interstitial C at the Σ5 (310)[001] symmetric tilt grain boundary in fluorite CoSi2, 1.12 solute atoms/nm²
functional: r2SCAN meta-GGA
remark: not checked against measurements; a lower structure may exist
E_seg at the most stable site vs. the same site type in bulk CoSi2 (negative if bound): -1.33 eV